Within DFT-r2SCAN, an O atom (bonded to 2 In, 1 Ga and 1 Zn; 3.11 Å from the defect) at an O vacancy holding one H (charge -1; as H on metal; the missing O was bonded to 1 In and 3 Ga; nearest metals Ga at 2.0 Å, Ga at 2.2 Å, Ga at 2.5 Å, In at 2.5 Å and In at 2.9 Å) in amorphous InGaZnO₄ (remark: not checked against measurements; a learned potential made the glass; metals trap two of the electrons, and in HSE06 such forms are almost never as stable as charge +1; without the cell's charged background, about 0.2 eV higher per unit of positive charge; with the core hole its sign may differ) is found to have an initial-state ΔBE(O 1s) vs. the O mean in the defect-free film of -0.32 eV and an initial-state ΔBE(O 1s) vs. the same atom without the defect of 0.05 eV.